A sheet of In2SbBr (on the lattice of In2SbCl) was studied in GGA-PBEsol (remark: doubtful), where its electron affinity equals 3.4 eV.